First-principles data

AlN, Pd-for-Al substitution, charge +1, spin 1, about C3v symmetry, nucleus: Al with 4 N at 1.87 to 1.91 Å, 3.02 Å from the atom with the most spin, mean of 3 alike; DD-PBE0 on HSE06 geometries; ²⁷Al nuclear quadrupole coupling constant (NQCC) 4.79 MHz; spin density integrated over the atom's Voronoi cell 0.001 electrons
alpha-Al2O3 [R-3c], N on O's site next to Zn on Al's site, charge +1, spin 1/2, about C1 symmetry, nucleus: Al with 5 O at 1.85 to 1.96 Å and 1 N at 1.94 Å, 1.94 Å from the atom with the most spin; HSE06 (remark: this charge is never the stable one); ²⁷Al nuclear quadrupole coupling constant (NQCC) -4.70 MHz; electric field gradient asymmetry parameter 0.85; spin density integrated over the atom's Voronoi cell 0.001 electrons; site-projected net spin of s character (PAW sphere) -0.002 electrons; l = 1 component of the spin population in the atom's PAW sphere -0.002 electrons; d contribution to the site's PAW-sphere spin magnetisation 0.002 electrons